DFT results

When gaseous BBr3(OMe2)⁺ (doublet, cation of: tribromo(dimethyl ether)boron) is calculated with ωB97X-D3(BJ), the shortest B-Br distance (center to ligand) is 1.915 Å, the longest B-Br distance (center to ligand) is 2.023 Å, the B-O distance is 1.513 Å, the smallest Br-B-Br angle is 86 degrees, the largest Br-B-Br angle is 117 degrees and the smallest Br-B-O angle is 109 degrees.
When one NO molecule in fluorinated silicate glass (SiOF) containing 7 at.% F (Si36F8O68 cell) (one amorphous cell, at its Si8O8 ring bottleneck, nearest atom 2.41 Å from the center in the gas-free matrix, minimum penetrant–matrix distance N–O 2.66 Å) is calculated with PBE0-D3(BJ) on r2SCAN+rVV10 geometries (remark: not checked against measurements; the glass is a bond-switching model; the search can miss sites where the gas takes an electron or reacts), the barrier to permeation (highest point of the easiest path through the glass, relative to the free gas) is 0.27 eV and the barrier to diffusion (highest point of the easiest path through the glass, relative to the lowest site) is 0.53 eV.
We ran RPBE on rescaled rev-vdW-DF2 geometries on O in place of one Al atom 4.1 Å below the Al/Co-terminated CoAl(110) surface (O relaxes off the site) (remark: the same calculation in rev-vdW-DF2 missed its lab check on pure metals) and found that its substitution energy (O taken from gaseous H2O minus H2, Al returned to solid Al) is 4.73 eV.
We ran r2SCAN+rVV10 on Ni(CO)4 adsorbed on bare Cu(111) (coverage 1.14 per nm², intact) and found that its shortest bond from adsorbate Ni to surface Cu is 2.52 Å, its shortest bond from adsorbate C to surface Cu is 1.95 Å, its largest change in Ni-C bond length on adsorption is 0.157 Å and its largest change in C-O bond length on adsorption is 0.023 Å.
When an O vacancy near the interface of Si2N2O on Si(001) (0.1 Å into the Si from interface 2, at a site bonded to 2 Si, Fermi level at the VBM of Si, against O2 molecules) is calculated with HISS (remark: one site in one model; not checked against measurements), the formation energy (charge 0) is 5.60 eV.
We ran r2SCAN ΔSCF on r2SCAN+rVV10 geometries on a surface Si atom (bonded to 3 Si, and to F of the adsorbate; 0.3 Å below the adsorbate-free surface's top heavy atom; one of 2 alike) beside reacted F2 (split into 2 × F (on Si)) on clean Si(100)-p(2×2) with buckled dimers (surface concentration Γ = 0.85 nm⁻²) (remark: other products may be lower) and found that its core-level Si 2p3/2 binding energy (from the vacuum level of the adsorbate-free surface, calibrated to one measured line) is 105.25 eV, its core-level Si 2p3/2 binding-energy shift (relative to the substrate's own line) is 1.01 eV, its initial-state part of the Si 2p3/2 shift (relative to the substrate's own line) is 0.58 eV and its final-state (screening) part of the Si 2p3/2 shift (relative to the substrate's own line) is 0.43 eV.
We ran HSE06 on r2SCAN+rVV10 geometries on a vacuum-separated ZrO2 (110) slab containing 6 cation planes and constructed from the tetragonal structure (space group P42/nmc) (indexing cell: 3.6 × 3.6 × 5.2 Å, adsorbate: O (as peroxide), coverage per face: 1 O per 26 Å² cell) (remark: not checked against measurements) and found that its energy of the crystal that it was cut from relative to the bulk monoclinic (P21/c) phase is 95.3 meV per cation.
When N_i in monoclinic HfO2 (N↑ − N↓ equivalent to 0 μB at q = +1 and 1 μB at q = 0, higher-lying local minimum at q = +1) is calculated with HISS (remark: a lower electronic state was found; one vibration describes it poorly; the host also self-traps holes; such barriers missed their lab check, and real ones can be far lower), the classical capture barrier from the configuration-coordinate curves (hole capture at charge 0) is 0.12 eV.
When the gas-phase dissociative ionization e⁻ + CFBrI → CFI⁺ + Br + 2 e⁻ is calculated with PBE0-D3(BJ)//ωB97X-D3(BJ) (remark: not checked against measurements), the thermochemical threshold energy at 0 K is 11.45 eV.
When gaseous Al(iBu)2 (name: diisobutylaluminium) is calculated with CCSD(T)//ωB97X-D3(BJ) (remark: not checked against measurements), the vertical ionization energy is 6.61 eV, the vertical electron affinity is 0.73 eV, the adiabatic electron affinity is 1.17 eV and the anion vertical detachment energy is 1.40 eV.
We ran scalar-relativistic Hartree-Fock on an isolated Ag⁰–Lu⁰ atom pair (most stable electronic state found, E = 0 for the dissociated atoms) (remark: not checked against measurements) and found that its interaction energy (1.5 Å apart) is 26.95 eV, its interaction energy (1.6 Å apart) is 18.07 eV, its interaction energy (1.8 Å apart) is 8.286 eV, its interaction energy (2 Å apart) is 3.894 eV, its interaction energy (2.2 Å apart) is 1.645 eV and its interaction energy (2.4 Å apart) is 0.370 eV.
We ran RPBE on Hf_Sc in cubic Al3Sc intermetallic in Pm-3m (remark: not checked against measurements) and found that its formation energy relative to that of Hf's most stable site (extreme Al-rich limit, where a native defect costs no energy) is 0.00 eV, its formation energy relative to that of Hf's most stable site (extreme Sc-rich limit, where a native defect costs no energy) is 0.00 eV and its formation energy relative to that of Hf's most stable site (chemical potentials midway between their two extremes) is 0.00 eV.
We ran ωB97M-V//ωB97X-D3(BJ) on the gas-phase dissociative electron attachment e⁻ + P(OMe) → P⁻ + OCH3 (remark: not checked against measurements) and found that its thermochemical threshold energy at 0 K is 2.53 eV.
When the gas-phase reaction MoOCl2 → MoCl2 + O is calculated with PBE0-D3(BJ) (remark: not checked against measurements), the reaction enthalpy at 298 K is 626.5 kJ/mol and the reaction entropy at 298 K and 1 bar is 138 J/(mol K).
When gaseous TiCl2(OH)2⁻ (doublet, anion of: dichlorodihydroxotitanium) is calculated with ωB97X-D3(BJ), the zero-point energy is 0.752 eV, the lowest harmonic wavenumber is 87 cm-1 and the highest harmonic wavenumber is 3907 cm-1.
We ran r²SCAN on an O atom (bonded to 1 In, 1 Ga and 2 Zn; 3.76 Å from the defect) at an O vacancy holding two H (charge +2; as one H on metal and a hydroxyl; the missing O was bonded to 2 In, 1 Ga and 1 Zn; nearest metals In at 2.0 Å, Zn at 2.1 Å, Ga at 2.3 Å, In at 2.8 Å and Zn at 3.2 Å) in am-InGaZnO4 (remark: such values missed their lab check; a learned potential made the glass) and found that its quadrupole coupling C_Q of ¹⁷O is -2.87 MHz and its field-gradient asymmetry η is 0.75.